Simulation summary

rutile TiO$_{2}$ supercell (8 formula units) with 1 Si substituting for Ti, (001) layer, -2% equibiaxial strain, C2/m monodomain, rutile aristotype axes a ≤ b, constant-strain conditions at 0 K / r2SCAN+rVV10 with PBEsol's Born charges and ε∞ (remark: this method missed its lab check; undoped rutile TiO2 comes out much too soft) / effective dielectric constant perpendicular to the film plane over a ±1 MV/cm field range 102 / through-thickness polarization induced by a 1 MV/cm field 8.95 μC cm⁻² / dielectric energy storage density under a field of 1 MV/cm perpendicular to the film 4.39 J/cm³
perovskite-type BaTiO$_{3}$, single-domain R3m phase at 0 K, (111) thin film with -2% in-plane biaxial strain, axes a$_{pc}$ ≤ b$_{pc}$ ≤ c$_{pc}$, strain held fixed / r2SCAN+rVV10 with PBEsol's Born charges and ε∞ (remark: this method missed its lab check; the cell is polar, so this may be a frozen ferroelectric's response) / effective dielectric constant perpendicular to the film plane over a ±1 MV/cm field range 45.6 / out-of-plane polarization change ΔP$_{⊥}$ under a field of 1 MV/cm applied in the stiffer sense 3.50 μC cm⁻² / out-of-plane energy storage density at 1 MV/cm (stiffer polarity) 1.69 J/cm³
rutile TiO2 with 2 Ca for Ti and 2 O vacancies in 8 formula units, lowest arrangement found, stress-free, space group Amm2, the ideal rutile cell's axes a ≤ b, single domain at 0 K and fixed strain / PBEsol (remark: the same calculation in r2SCAN+rVV10 missed its lab check; the rutile cell is probably only metastable; the rutile cell is partly reconstructed; its symmetry isn't settled; undoped rutile TiO2 comes out much too soft) / c-axis large-signal dielectric constant κ for a ±1 MV/cm field swing 29.9 / P$_{ind}$ along c (E = 1 MV/cm) 2.56 μC cm⁻² / energy storage density at 1 MV/cm along c 1.28 J/cm³
perovskite BaTiO3, (001) film clamped to the lattice of SrMoO3, space group Cm, pseudocubic axes a ≤ b, single domain at 0 K and fixed strain / LDA (remark: the same calculation in r2SCAN+rVV10 missed its lab check; the cell is polar, so this may be a frozen ferroelectric's response) / effective dielectric constant perpendicular to the film plane over a ±1 MV/cm field range 45.3 / out-of-plane polarization change ΔP$_{⊥}$ under a field of 1 MV/cm applied in the stiffer sense 3.50 μC cm⁻² / out-of-plane energy storage density at 1 MV/cm (stiffer polarity) 1.71 J/cm³